Relaxed structures from a DFT study of these cases:
- the reaction Ru(tmm)(CO)3 → C7H5O3Ru* + H* (by C-H scission; Ru(tmm)(CO)3 = tricarbonyl(trimethylenemethane)ruthenium) at a full inhibitor layer of dichlorodimethylsilane (bound by SiMe2Cl2 → SiC2H5Cl2* + ½ H2; 2.5 per nm²) on bare Ru(0001)
- the reaction Ru(tmm)(CO)3 → Ru(tmm)(CO)2* + CO* (Ru(tmm)(CO)3 = tricarbonyl(trimethylenemethane)ruthenium) at a full inhibitor layer of dichlorodimethylsilane (bound by SiMe2Cl2 → SiC2H5Cl2* + ½ H2; 2.5 per nm²) on bare Ru(0001)
- the reaction Ru(tmm)(CO)3 → Ru(tmm)(CO)2* + CO* (Ru(tmm)(CO)3 = tricarbonyl(trimethylenemethane)ruthenium) at a full inhibitor layer of dichlorodimethylsilane (bound by SiMe2Cl2 → SiC2H5Cl2* + ½ H2; 2.5 per nm²), less one molecule per cell, on bare Ru(0001)

They can include metastable forms and reference structures, such as a clean host or a free molecule. Learned potentials proposed many of the starting structures, and made any amorphous part.

A slab (C15Cl8H26O3Ru101Si4), relaxed in r2SCAN+rVV10 with the first 50 atoms held:
157
Lattice="13.485 0 0 -6.7425 11.6784 0 0 0 27.5" pbc="T T F"
Ru 0 1.557 6
Ru 2.697 1.557 6
Ru 5.394 1.557 6
Ru 8.091 1.557 6
Ru 10.788 1.557 6
Ru -1.349 3.893 6
Ru 1.348 3.893 6
Ru 4.045 3.893 6
Ru 6.742 3.893 6
Ru 9.439 3.893 6
Ru -2.697 6.229 6
Ru 0 6.229 6
Ru 2.697 6.229 6
Ru 5.394 6.229 6
Ru 8.091 6.229 6
Ru -4.046 8.564 6
Ru -1.349 8.564 6
Ru 1.348 8.564 6
Ru 4.045 8.564 6
Ru 6.742 8.564 6
Ru -5.394 10.9 6
Ru -2.697 10.9 6
Ru 0 10.9 6
Ru 2.697 10.9 6
Ru 5.394 10.9 6
Ru 1.348 0.779 8.126
Ru 4.045 0.779 8.126
Ru 6.742 0.779 8.126
Ru 9.439 0.779 8.126
Ru 12.136 0.779 8.126
Ru 0 3.114 8.126
Ru 2.697 3.114 8.126
Ru 5.394 3.114 8.126
Ru 8.091 3.114 8.126
Ru 10.788 3.114 8.126
Ru -1.349 5.45 8.126
Ru 1.348 5.45 8.126
Ru 4.045 5.45 8.126
Ru 6.742 5.45 8.126
Ru 9.439 5.45 8.126
Ru -2.697 7.786 8.126
Ru 0 7.786 8.126
Ru 2.697 7.786 8.126
Ru 5.394 7.786 8.126
Ru 8.091 7.786 8.126
Ru -4.046 10.121 8.126
Ru -1.349 10.121 8.126
Ru 1.348 10.121 8.126
Ru 4.045 10.121 8.126
Ru 6.742 10.121 8.126
Ru 0.002 1.554 10.227
Ru 2.707 1.568 10.245
Ru 8.085 1.565 10.243
Ru -1.359 3.893 10.204
Ru 1.354 3.905 10.243
Ru 6.751 3.888 10.22
Ru 9.446 3.91 10.193
Ru -4.038 8.559 10.241
Ru 1.357 8.564 10.227
Ru 6.738 8.57 10.245
Ru 5.398 1.546 10.265
Ru 10.808 1.573 10.269
Ru 4.044 3.896 10.266
Ru -2.696 6.232 10.265
Ru -0.005 6.207 10.264
Ru 2.705 6.24 10.256
Ru 5.387 6.214 10.257
Ru 8.088 6.214 10.26
Ru -1.364 8.553 10.263
Ru 4.045 8.57 10.255
Ru -5.4 10.883 10.251
Ru -2.688 10.896 10.26
Ru 0 10.92 10.256
Ru 2.684 10.905 10.253
Ru 5.404 10.92 10.26
Ru 1.357 0.743 12.255
Ru 4.017 0.756 12.303
Ru 9.468 0.783 12.298
Ru 0.049 3.099 12.313
Ru 2.709 3.134 12.316
Ru 5.42 3.145 12.314
Ru 8.059 3.125 12.303
Ru 10.773 3.151 12.287
Ru 1.385 5.45 12.315
Ru 9.427 5.417 12.31
Ru 4.026 5.452 12.294
Ru -2.74 7.789 12.309
Ru 0.034 7.793 12.28
Ru 2.675 7.812 12.341
Ru 5.37 7.754 12.291
Ru 8.089 7.764 12.279
Ru -1.351 10.106 12.34
Ru 1.356 10.102 12.294
Ru 4.059 10.126 12.269
Ru 6.728 10.109 12.338
Ru -4.05 10.157 12.306
Ru 12.04 0.82 12.426
Ru 6.734 5.512 12.352
Ru -1.387 5.437 12.498
Ru 6.736 0.82 12.556
C 6.899 2.468 13.843
C 6.713 6.862 14.042
C 1.456 8.498 14.004
C -4.175 11.452 14.045
H 5.847 2.925 14.108
C -1.486 6.3 14.139
H 0.363 8.18 14.149
H 9.69 0.42 14.158
C 10.836 0.354 14.188
H 1.71 0.506 14.206
C 0.755 2.921 14.176
H 5.805 7.523 14.237
H 7.607 7.55 14.199
H 1.438 9.602 14.272
H 3.462 0.335 14.398
H 4.257 10.986 14.512
O 1.865 2.84 14.649
Ru -1.212 2.998 14.561
Si 6.341 0.311 14.768
H 7.392 2.601 14.815
Cl -1.308 10.001 14.861
Cl 6.745 9.992 14.872
H 9.439 2.519 15.009
Cl 2.065 5.68 15.202
O -1.517 6.796 15.196
C 11.184 1.292 15.292
H 5.035 4.259 15.279
Si -4.716 10.332 15.418
H 4.387 1.723 15.577
C 10.352 2.399 15.575
Si 2.035 7.73 15.579
H -0.286 0.601 15.663
Cl 8.691 5.07 15.655
Si 6.826 5.955 15.662
Cl -3.908 8.477 15.665
C 12.459 1.334 15.935
C 5.233 1.19 16.015
C -0.98 4.098 16.041
C 5.437 4.828 16.117
Cl 3.922 8.386 16.06
Cl 1.257 11.62 16.055
H 4.634 5.449 16.519
H 5.839 1.916 16.558
H 10.356 2.828 16.569
H 4.864 0.466 16.743
H 5.758 4.15 16.909
H -0.02 7.578 16.9
H 1.679 0.481 17.046
H 12.505 1.679 16.962
O -0.816 4.704 17.004
C 0.983 7.967 17.074
C -4.769 11.11 17.097
Cl 6.903 7.249 17.29
H 0.921 9.03 17.315
H -3.78 11.049 17.555
H -5.467 10.568 17.739
H 1.423 7.439 17.923

A slab (C8Cl8H20Ru100Si4), relaxed in r2SCAN+rVV10 with the first 50 atoms held:
140
Lattice="13.485 0 0 -6.7425 11.6784 0 0 0 25" pbc="T T F"
Ru 0 1.557 6
Ru 2.697 1.557 6
Ru 5.394 1.557 6
Ru 8.091 1.557 6
Ru 10.788 1.557 6
Ru -1.349 3.893 6
Ru 1.348 3.893 6
Ru 4.045 3.893 6
Ru 6.742 3.893 6
Ru 9.439 3.893 6
Ru -2.697 6.229 6
Ru 0 6.229 6
Ru 2.697 6.229 6
Ru 5.394 6.229 6
Ru 8.091 6.229 6
Ru -4.046 8.564 6
Ru -1.349 8.564 6
Ru 1.348 8.564 6
Ru 4.045 8.564 6
Ru 6.742 8.564 6
Ru -5.394 10.9 6
Ru -2.697 10.9 6
Ru 0 10.9 6
Ru 2.697 10.9 6
Ru 5.394 10.9 6
Ru 1.348 0.779 8.126
Ru 4.045 0.779 8.126
Ru 6.742 0.779 8.126
Ru 9.439 0.779 8.126
Ru 12.136 0.779 8.126
Ru 0 3.114 8.126
Ru 2.697 3.114 8.126
Ru 5.394 3.114 8.126
Ru 8.091 3.114 8.126
Ru 10.788 3.114 8.126
Ru -1.349 5.45 8.126
Ru 1.348 5.45 8.126
Ru 4.045 5.45 8.126
Ru 6.742 5.45 8.126
Ru 9.439 5.45 8.126
Ru -2.697 7.786 8.126
Ru 0 7.786 8.126
Ru 2.697 7.786 8.126
Ru 5.394 7.786 8.126
Ru 8.091 7.786 8.126
Ru -4.046 10.121 8.126
Ru -1.349 10.121 8.126
Ru 1.348 10.121 8.126
Ru 4.045 10.121 8.126
Ru 6.742 10.121 8.126
Ru -0.012 1.564 10.249
Ru 8.095 1.562 10.235
Ru 4.04 3.897 10.248
Ru 6.754 3.887 10.221
Ru 9.451 3.904 10.207
Ru -4.042 8.561 10.242
Ru 1.361 8.558 10.222
Ru 4.042 8.565 10.242
Ru 5.397 1.55 10.258
Ru 2.699 1.569 10.254
Ru 10.786 1.559 10.265
Ru -1.341 3.894 10.255
Ru 1.343 3.882 10.256
Ru -2.696 6.234 10.268
Ru -0.001 6.216 10.257
Ru 2.702 6.233 10.251
Ru 5.391 6.217 10.253
Ru 8.092 6.213 10.255
Ru -1.363 8.561 10.268
Ru 6.74 8.575 10.25
Ru -5.401 10.889 10.25
Ru -2.692 10.896 10.265
Ru 0 10.91 10.26
Ru 2.685 10.907 10.266
Ru 5.392 10.903 10.254
Ru 1.357 0.795 12.295
Ru 4.016 0.776 12.31
Ru 9.482 0.763 12.312
Ru 12.098 0.801 12.299
Ru -0.024 3.11 12.305
Ru 2.701 3.132 12.283
Ru 5.405 3.14 12.322
Ru 8.07 3.108 12.303
Ru 10.785 3.114 12.292
Ru -1.375 5.438 12.3
Ru 1.359 5.41 12.34
Ru 4.031 5.437 12.289
Ru 9.467 5.424 12.31
Ru 6.73 5.514 12.35
Ru -2.715 7.765 12.305
Ru -0.008 7.762 12.284
Ru 2.679 7.794 12.342
Ru 5.37 7.763 12.295
Ru 8.091 7.763 12.289
Ru -1.352 10.103 12.345
Ru 1.373 10.099 12.307
Ru 6.707 10.133 12.343
Ru -4.066 10.175 12.317
Ru 4.037 10.151 12.286
Ru 6.751 0.807 12.527
C 6.914 2.432 13.84
C 6.732 6.874 14.043
C 1.395 8.357 13.985
C -4.173 11.533 14.045
H 5.875 2.857 14.143
H 0.276 8.03 14.11
H 1.759 0.66 14.21
H 7.62 7.568 14.213
H 5.825 7.528 14.261
H 1.392 9.432 14.315
H 3.503 0.358 14.399
Si 6.551 0.282 14.757
H 7.49 2.587 14.761
Cl -1.239 10.018 14.867
Cl 6.67 10.182 14.916
Cl 1.784 5.414 15.018
H 5.023 4.261 15.181
Si -4.769 10.429 15.408
Si 1.898 7.465 15.512
Cl 8.694 4.953 15.61
Si 6.85 5.895 15.623
Cl -3.934 8.564 15.634
H 4.64 1.542 15.818
Cl 1.625 11.564 15.779
C 5.44 4.777 16.045
Cl 3.782 7.982 16.123
C 5.575 1.087 16.153
H 4.654 5.392 16.486
H 6.182 1.863 16.619
H -0.254 7.385 16.681
H 5.755 4.05 16.795
H 5.354 0.336 16.914
C 0.761 7.682 16.952
H 1.504 0.507 17.059
C -4.77 11.2 17.088
H 0.75 8.736 17.241
Cl 6.943 7.161 17.273
H -3.744 11.31 17.446
H 1.086 7.087 17.807
H -5.313 10.57 17.795

A slab (C15Cl8H26O3Ru101Si4), relaxed in r2SCAN+rVV10 with the first 50 atoms held:
157
Lattice="13.485 0 0 -6.7425 11.6784 0 0 0 27.5" pbc="T T F"
Ru 0 1.557 6
Ru 2.697 1.557 6
Ru 5.394 1.557 6
Ru 8.091 1.557 6
Ru 10.788 1.557 6
Ru -1.349 3.893 6
Ru 1.348 3.893 6
Ru 4.045 3.893 6
Ru 6.742 3.893 6
Ru 9.439 3.893 6
Ru -2.697 6.229 6
Ru 0 6.229 6
Ru 2.697 6.229 6
Ru 5.394 6.229 6
Ru 8.091 6.229 6
Ru -4.046 8.564 6
Ru -1.349 8.564 6
Ru 1.348 8.564 6
Ru 4.045 8.564 6
Ru 6.742 8.564 6
Ru -5.394 10.9 6
Ru -2.697 10.9 6
Ru 0 10.9 6
Ru 2.697 10.9 6
Ru 5.394 10.9 6
Ru 1.348 0.779 8.126
Ru 4.045 0.779 8.126
Ru 6.742 0.779 8.126
Ru 9.439 0.779 8.126
Ru 12.136 0.779 8.126
Ru 0 3.114 8.126
Ru 2.697 3.114 8.126
Ru 5.394 3.114 8.126
Ru 8.091 3.114 8.126
Ru 10.788 3.114 8.126
Ru -1.349 5.45 8.126
Ru 1.348 5.45 8.126
Ru 4.045 5.45 8.126
Ru 6.742 5.45 8.126
Ru 9.439 5.45 8.126
Ru -2.697 7.786 8.126
Ru 0 7.786 8.126
Ru 2.697 7.786 8.126
Ru 5.394 7.786 8.126
Ru 8.091 7.786 8.126
Ru -4.046 10.121 8.126
Ru -1.349 10.121 8.126
Ru 1.348 10.121 8.126
Ru 4.045 10.121 8.126
Ru 6.742 10.121 8.126
Ru 8.112 1.546 10.199
Ru 5.407 1.552 10.249
Ru -1.344 3.903 10.228
Ru 1.364 3.888 10.249
Ru 8.082 6.233 10.185
Ru 4.02 8.544 10.233
Ru 1.329 8.556 10.193
Ru 6.744 8.563 10.233
Ru -5.389 10.903 10.248
Ru -2.703 10.902 10.233
Ru 2.699 10.911 10.227
Ru 5.399 10.906 10.244
Ru 0.009 1.541 10.264
Ru 2.695 1.554 10.273
Ru 10.789 1.558 10.262
Ru 4.051 3.897 10.276
Ru 6.737 3.887 10.259
Ru 9.446 3.905 10.265
Ru -2.697 6.231 10.27
Ru 0.006 6.239 10.252
Ru 2.707 6.23 10.28
Ru 5.38 6.209 10.265
Ru -4.046 8.559 10.261
Ru -1.346 8.57 10.262
Ru -0.008 10.925 10.268
Ru 1.361 0.8 12.343
Ru 4.059 0.778 12.306
Ru 9.453 0.774 12.323
Ru 12.12 0.76 12.337
Ru -0.009 3.125 12.264
Ru 2.722 3.124 12.303
Ru 5.389 3.094 12.308
Ru 8.111 3.091 12.313
Ru 10.822 3.14 12.301
Ru -1.318 5.45 12.33
Ru 1.363 5.426 12.301
Ru 6.789 5.434 12.325
Ru -2.663 7.798 12.338
Ru -0.047 7.795 12.33
Ru 5.377 7.806 12.256
Ru 8.077 7.79 12.279
Ru -4.053 10.116 12.275
Ru -1.391 10.15 12.303
Ru 1.346 10.129 12.274
Ru 4.059 10.125 12.274
Ru 6.738 10.089 12.273
Ru 9.421 5.447 12.405
Ru 6.77 0.786 12.502
Ru 4.032 5.444 12.53
Ru 2.651 7.783 12.454
H 5.474 4.603 13.314
C 1.214 8.618 13.715
C 8.244 1.517 13.82
C 8.146 6.343 13.983
H 1.515 9.758 14
H 8.085 2.649 14.122
H 8.053 7.455 14.226
Cl 5.451 9.232 14.181
Cl -1.159 3.854 14.292
C 1.493 1.269 14.445
H 7.296 5.801 14.449
H 1.134 2.297 14.585
Si 9.844 5.801 14.606
Si 2.976 7.213 14.641
Cl -2.441 11.012 14.629
Si 6.241 0.498 14.697
C 4.178 5.801 14.74
H 0.794 8.388 14.7
H 8.65 1.128 14.764
H 2.537 1.24 14.766
H 2.431 3.683 14.858
H 5.124 6.324 14.927
Cl 11.993 0.57 14.95
Cl -2.613 7.622 15.032
H 5.489 2.756 15.364
Cl 1.21 6.107 15.492
Si 0.504 0.372 15.666
C 3.057 3.724 15.745
C 4.01 4.802 15.772
H 3.25 9.441 15.752
C 5.872 1.885 15.893
H 9.444 3.828 16.003
Cl -5.568 10.116 15.962
H 3.366 2.756 16.118
C 3.184 8.41 16.099
Cl 0.477 10.867 16.051
C 9.855 4.824 16.187
H 6.808 2.156 16.388
H -2.626 4.713 16.591
H 5.166 1.568 16.664
H 4.089 8.19 16.67
H 2.324 8.344 16.768
H 9.234 5.337 16.926
C 4.589 5.022 17.052
H 5.144 5.94 17.211
C 0.347 1.028 17.394
H -0.177 1.981 17.395
Ru 2.316 4.907 17.438
H 4.95 4.173 17.624
C 0.473 4.471 17.722
H 1.334 1.151 17.845
H 13.266 0.325 18.008
O -0.614 4.273 18.013
C 2.858 3.65 18.687
C 2.327 6.371 18.716
O 3.173 2.858 19.451
O 2.422 7.198 19.493

A slab (C15Cl8H26O3Ru101Si4), relaxed in r2SCAN+rVV10 with the first 50 atoms held:
157
Lattice="13.485 0 0 -6.7425 11.6784 0 0 0 27.5" pbc="T T F"
Ru 0 1.557 6
Ru 2.697 1.557 6
Ru 5.394 1.557 6
Ru 8.091 1.557 6
Ru 10.788 1.557 6
Ru -1.349 3.893 6
Ru 1.348 3.893 6
Ru 4.045 3.893 6
Ru 6.742 3.893 6
Ru 9.439 3.893 6
Ru -2.697 6.229 6
Ru 0 6.229 6
Ru 2.697 6.229 6
Ru 5.394 6.229 6
Ru 8.091 6.229 6
Ru -4.046 8.564 6
Ru -1.349 8.564 6
Ru 1.348 8.564 6
Ru 4.045 8.564 6
Ru 6.742 8.564 6
Ru -5.394 10.9 6
Ru -2.697 10.9 6
Ru 0 10.9 6
Ru 2.697 10.9 6
Ru 5.394 10.9 6
Ru 1.348 0.779 8.126
Ru 4.045 0.779 8.126
Ru 6.742 0.779 8.126
Ru 9.439 0.779 8.126
Ru 12.136 0.779 8.126
Ru 0 3.114 8.126
Ru 2.697 3.114 8.126
Ru 5.394 3.114 8.126
Ru 8.091 3.114 8.126
Ru 10.788 3.114 8.126
Ru -1.349 5.45 8.126
Ru 1.348 5.45 8.126
Ru 4.045 5.45 8.126
Ru 6.742 5.45 8.126
Ru 9.439 5.45 8.126
Ru -2.697 7.786 8.126
Ru 0 7.786 8.126
Ru 2.697 7.786 8.126
Ru 5.394 7.786 8.126
Ru 8.091 7.786 8.126
Ru -4.046 10.121 8.126
Ru -1.349 10.121 8.126
Ru 1.348 10.121 8.126
Ru 4.045 10.121 8.126
Ru 6.742 10.121 8.126
Ru 8.106 1.541 10.195
Ru -1.358 3.9 10.239
Ru 1.353 3.895 10.241
Ru 6.747 3.888 10.237
Ru 8.09 6.225 10.19
Ru -1.344 8.564 10.243
Ru 1.341 8.553 10.204
Ru 4.025 8.557 10.248
Ru -5.383 10.899 10.238
Ru 2.69 10.904 10.246
Ru -0.001 1.548 10.251
Ru 2.695 1.548 10.259
Ru 5.402 1.544 10.255
Ru 10.782 1.56 10.253
Ru 4.049 3.895 10.256
Ru 9.444 3.92 10.274
Ru -2.707 6.228 10.276
Ru 0.017 6.225 10.267
Ru 5.394 6.234 10.255
Ru 2.694 6.251 10.277
Ru -4.042 8.565 10.251
Ru 6.748 8.566 10.254
Ru -2.698 10.91 10.268
Ru -0.001 10.914 10.289
Ru 5.401 10.915 10.253
Ru 1.33 0.832 12.324
Ru 4.035 0.8 12.345
Ru 9.463 0.777 12.333
Ru 12.093 0.802 12.339
Ru 0.004 3.099 12.26
Ru 2.704 3.102 12.275
Ru 5.391 3.139 12.295
Ru 8.104 3.092 12.3
Ru 10.799 3.122 12.284
Ru 1.392 5.436 12.339
Ru 4.084 5.442 12.309
Ru 6.732 5.438 12.341
Ru -1.328 5.45 12.346
Ru -2.673 7.796 12.289
Ru -0.054 7.761 12.313
Ru 5.391 7.828 12.304
Ru 8.098 7.786 12.305
Ru -4.071 10.118 12.283
Ru -1.39 10.092 12.339
Ru 1.359 10.094 12.326
Ru 4.066 10.144 12.294
Ru 6.752 10.124 12.285
Ru 6.752 0.776 12.488
Ru 9.457 5.456 12.514
Ru 2.758 7.737 12.502
H 5.418 4.652 13.399
C 1.252 8.476 13.68
C 8.201 1.54 13.754
C 7.955 6.196 13.765
C 1.207 2.174 14.046
H 1.428 9.633 14.04
H 8.014 2.69 14.054
H 8.073 7.365 14.057
H 0.403 2.983 14.177
Cl 5.47 9.413 14.241
H 2.132 2.699 14.385
Si 5.937 0.04 14.498
H 0.868 8.115 14.643
H 8.502 1.191 14.746
Si 10.149 5.365 14.718
H 7.66 5.859 14.765
Si 3.356 7.089 14.768
Cl -1.655 9.701 14.801
Cl 4.063 1.049 14.894
Cl -1.183 5.221 14.876
Cl 1.821 5.502 14.919
Cl 12.024 0.947 14.966
Si 0.581 1.175 15.477
H 10.079 3.034 15.485
H 2.737 9.402 15.592
H 3.619 3.889 15.735
C 4.828 6.36 15.706
H 5.564 7.166 15.783
Cl -5.405 10.982 15.819
H 8.567 3.865 15.887
C 9.653 3.969 15.857
C 5.404 5.09 16.038
Cl -3.523 7.081 15.952
C 2.932 8.434 16.052
C 6.754 0.162 16.181
H 0.93 11.249 16.213
C 4.535 3.986 16.297
H 7.003 1.201 16.412
H 2.055 8.14 16.635
H 4.979 3.065 16.651
H 3.766 8.549 16.743
H 10.021 4.152 16.869
H 7.168 6.023 16.939
H -0.671 11.461 16.944
H 0.159 3.087 16.954
C 6.501 5.167 16.965
C 0.636 2.111 17.071
H 6.931 4.245 17.338
H 1.681 2.273 17.353
H 0.146 1.566 17.878
Ru 4.508 5.582 17.857
C 2.606 5.71 18.088
O 1.476 5.737 18.264
C 4.97 7.207 18.766
C 4.76 4.422 19.341
O 5.271 8.181 19.283
O 4.953 3.694 20.203

A slab (C13Cl6H21O3Ru101Si3), relaxed in r2SCAN+rVV10 with the first 50 atoms held:
147
Lattice="13.485 0 0 -6.7425 11.6784 0 0 0 25" pbc="T T F"
Ru 0 1.557 6
Ru 2.697 1.557 6
Ru 5.394 1.557 6
Ru 8.091 1.557 6
Ru 10.788 1.557 6
Ru -1.349 3.893 6
Ru 1.348 3.893 6
Ru 4.045 3.893 6
Ru 6.742 3.893 6
Ru 9.439 3.893 6
Ru -2.697 6.229 6
Ru 0 6.229 6
Ru 2.697 6.229 6
Ru 5.394 6.229 6
Ru 8.091 6.229 6
Ru -4.046 8.564 6
Ru -1.349 8.564 6
Ru 1.348 8.564 6
Ru 4.045 8.564 6
Ru 6.742 8.564 6
Ru -5.394 10.9 6
Ru -2.697 10.9 6
Ru 0 10.9 6
Ru 2.697 10.9 6
Ru 5.394 10.9 6
Ru 1.348 0.779 8.126
Ru 4.045 0.779 8.126
Ru 6.742 0.779 8.126
Ru 9.439 0.779 8.126
Ru 12.136 0.779 8.126
Ru 0 3.114 8.126
Ru 2.697 3.114 8.126
Ru 5.394 3.114 8.126
Ru 8.091 3.114 8.126
Ru 10.788 3.114 8.126
Ru -1.349 5.45 8.126
Ru 1.348 5.45 8.126
Ru 4.045 5.45 8.126
Ru 6.742 5.45 8.126
Ru 9.439 5.45 8.126
Ru -2.697 7.786 8.126
Ru 0 7.786 8.126
Ru 2.697 7.786 8.126
Ru 5.394 7.786 8.126
Ru 8.091 7.786 8.126
Ru -4.046 10.121 8.126
Ru -1.349 10.121 8.126
Ru 1.348 10.121 8.126
Ru 4.045 10.121 8.126
Ru 6.742 10.121 8.126
Ru -0.011 1.55 10.234
Ru 2.709 1.563 10.229
Ru 8.077 1.575 10.207
Ru -1.345 3.902 10.24
Ru 1.358 3.887 10.245
Ru 4.044 3.909 10.216
Ru 6.744 3.882 10.243
Ru 9.423 3.889 10.234
Ru -2.684 6.233 10.236
Ru 5.376 6.236 10.243
Ru 8.092 6.233 10.205
Ru 1.335 8.543 10.249
Ru 6.745 8.543 10.235
Ru 4.043 8.563 10.241
Ru -5.406 10.879 10.236
Ru 2.697 10.891 10.234
Ru 5.415 10.897 10.236
Ru 10.79 1.55 10.262
Ru 5.406 1.565 10.271
Ru 0.013 6.234 10.281
Ru 2.698 6.228 10.271
Ru -4.083 8.547 10.264
Ru -1.344 8.568 10.279
Ru -2.71 10.898 10.253
Ru -0.026 10.923 10.262
Ru 12.086 0.75 12.331
Ru 4.051 0.789 12.282
Ru 9.412 0.786 12.281
Ru 0.011 3.114 12.28
Ru 2.667 3.054 12.329
Ru 5.327 3.104 12.288
Ru 10.838 3.095 12.288
Ru -1.352 5.442 12.27
Ru 1.341 5.416 12.343
Ru 4.039 5.444 12.313
Ru 6.674 5.433 12.345
Ru 9.466 5.439 12.295
Ru -2.728 7.779 12.297
Ru 5.414 7.78 12.287
Ru -4.075 10.13 12.277
Ru -1.407 10.143 12.322
Ru 1.34 10.11 12.265
Ru 3.942 10.116 12.308
Ru 1.37 0.822 12.358
Ru 8.16 7.742 12.437
Ru -0.047 7.77 12.354
Ru 6.704 0.778 12.53
Ru 8.079 3.138 12.512
Ru 2.67 7.808 12.516
Ru 6.726 10.076 12.46
C 8.092 1.578 13.82
C 1.441 2.272 13.839
C 9.476 3.947 13.795
C 2.685 9.448 13.82
H 9.083 0.914 14.042
H 0.426 2.733 14.145
H 1.644 9.873 14.119
C 6.025 5.323 14.206
H -3.026 8.022 14.219
C -4.162 8.013 14.282
Si -6.201 11.55 14.257
O 10.432 3.381 14.385
Cl 5.725 8.948 14.368
Ru 8.061 5.273 14.641
Si 2.03 7.184 14.629
H -4.43 9.024 14.608
Si 6.069 0.379 14.715
O 4.954 5.322 14.75
H 3.237 9.623 14.745
H 1.972 2.284 14.796
Cl -2.08 10.376 14.796
Cl 12.101 0.744 14.863
H 7.996 1.898 14.863
Cl 1.502 5.104 14.87
Cl -0.027 7.856 14.901
H -2.638 5.874 15.12
H 4.106 1.728 15.266
C 9.045 7.051 15.379
H 5.569 2.647 15.576
C 5.114 1.661 15.683
C 9.924 5.984 15.679
H 6.999 7.646 15.797
H -4.465 10.896 15.909
C 7.79 6.957 16.048
C -5.512 11.192 15.955
C 7.795 4.143 16.096
Cl 0.675 11.271 16.148
H 3.866 7.163 16.247
C 2.822 7.479 16.293
H 7.394 10.4 16.435
H 1.147 0.413 16.569
H 2.777 8.53 16.579
H 5.057 1.408 16.744
H 9.923 5.556 16.674
O 7.675 3.432 16.992
H 7.783 6.578 17.063
H 2.311 6.886 17.053

A slab (C13Cl6H21O3Ru101Si3), relaxed in r2SCAN+rVV10 with the first 50 atoms held:
147
Lattice="13.485 0 0 -6.7425 11.6784 0 0 0 25" pbc="T T F"
Ru 0 1.557 6
Ru 2.697 1.557 6
Ru 5.394 1.557 6
Ru 8.091 1.557 6
Ru 10.788 1.557 6
Ru -1.349 3.893 6
Ru 1.348 3.893 6
Ru 4.045 3.893 6
Ru 6.742 3.893 6
Ru 9.439 3.893 6
Ru -2.697 6.229 6
Ru 0 6.229 6
Ru 2.697 6.229 6
Ru 5.394 6.229 6
Ru 8.091 6.229 6
Ru -4.046 8.564 6
Ru -1.349 8.564 6
Ru 1.348 8.564 6
Ru 4.045 8.564 6
Ru 6.742 8.564 6
Ru -5.394 10.9 6
Ru -2.697 10.9 6
Ru 0 10.9 6
Ru 2.697 10.9 6
Ru 5.394 10.9 6
Ru 1.348 0.779 8.126
Ru 4.045 0.779 8.126
Ru 6.742 0.779 8.126
Ru 9.439 0.779 8.126
Ru 12.136 0.779 8.126
Ru 0 3.114 8.126
Ru 2.697 3.114 8.126
Ru 5.394 3.114 8.126
Ru 8.091 3.114 8.126
Ru 10.788 3.114 8.126
Ru -1.349 5.45 8.126
Ru 1.348 5.45 8.126
Ru 4.045 5.45 8.126
Ru 6.742 5.45 8.126
Ru 9.439 5.45 8.126
Ru -2.697 7.786 8.126
Ru 0 7.786 8.126
Ru 2.697 7.786 8.126
Ru 5.394 7.786 8.126
Ru 8.091 7.786 8.126
Ru -4.046 10.121 8.126
Ru -1.349 10.121 8.126
Ru 1.348 10.121 8.126
Ru 4.045 10.121 8.126
Ru 6.742 10.121 8.126
Ru -0.008 1.548 10.242
Ru 8.105 1.536 10.195
Ru 1.356 3.911 10.238
Ru 6.732 3.878 10.243
Ru 9.443 3.89 10.245
Ru -2.692 6.221 10.207
Ru -0.007 6.225 10.242
Ru 8.099 6.24 10.234
Ru -4.057 8.57 10.24
Ru -1.337 8.567 10.245
Ru 1.352 8.572 10.202
Ru -5.397 10.9 10.231
Ru 2.699 10.891 10.22
Ru 2.703 1.548 10.255
Ru 5.406 1.556 10.273
Ru 10.788 1.557 10.262
Ru -1.348 3.925 10.258
Ru 4.052 3.891 10.255
Ru 2.698 6.242 10.26
Ru 5.375 6.241 10.276
Ru 4.033 8.563 10.275
Ru 6.742 8.557 10.284
Ru -2.692 10.906 10.256
Ru 0.002 10.921 10.282
Ru 5.399 10.897 10.264
Ru 9.448 0.747 12.329
Ru 1.33 0.84 12.283
Ru 4.048 0.777 12.345
Ru 12.091 0.756 12.333
Ru 0.035 3.118 12.259
Ru 2.7 3.101 12.278
Ru 5.391 3.118 12.288
Ru 8.104 3.097 12.282
Ru 10.818 3.152 12.309
Ru 1.332 5.442 12.281
Ru 4.017 5.413 12.337
Ru 6.719 5.408 12.29
Ru 9.449 5.444 12.304
Ru -2.693 7.822 12.312
Ru -0.002 7.774 12.292
Ru 5.391 7.825 12.345
Ru -4.064 10.139 12.272
Ru -1.348 10.127 12.311
Ru 1.347 10.134 12.344
Ru 6.773 10.141 12.31
Ru 4.029 10.158 12.287
Ru -1.382 5.402 12.436
Ru 8.106 7.785 12.394
Ru 6.763 0.79 12.542
Ru 2.691 7.789 12.532
C 8.273 1.53 13.798
C 8.114 6.237 13.792
C 1.279 8.687 13.76
C 1.233 2.07 14.089
H 8.194 2.696 14.058
H 0.35 7.978 14.05
C -2.463 8.541 14.129
H 0.414 2.813 14.281
H 11.138 3.392 14.302
C -1.766 4.363 14.329
O 7.172 5.628 14.362
H 2.154 2.518 14.505
Ru -3.559 6.888 14.647
Si 3.463 7.256 14.602
O -1.859 9.471 14.596
H -0.773 4.09 14.692
H 1.393 9.154 14.743
Si 6.125 0.981 14.752
H 8.615 1.174 14.779
Cl -5.701 10.372 14.768
Cl 3.947 0.601 14.87
Cl 3.898 5.127 14.861
Cl 5.445 8.056 14.897
Cl 12.017 0.75 14.961
H 5.971 3.449 15.136
Si 0.618 0.726 15.199
H 9.144 4.234 15.388
C -2.402 5.201 15.375
H -0.82 6.672 15.44
C 6.158 2.566 15.752
C 9.753 5.012 15.834
C -1.775 6.381 15.866
C -4.343 7.726 16.119
H 7.139 2.692 16.216
Cl 0.11 11.27 16.162
C 2.72 7.581 16.288
H 1.719 7.151 16.358
H 5.41 2.525 16.546
H 2.65 8.654 16.483
H 9.5 5.278 16.853
H -1.954 6.694 16.887
C 0.984 0.876 17.004
O 8.643 8.207 17.036
H 3.352 7.128 17.055
H 2.056 0.765 17.174
H 0.675 1.86 17.366
H 0.46 0.106 17.572
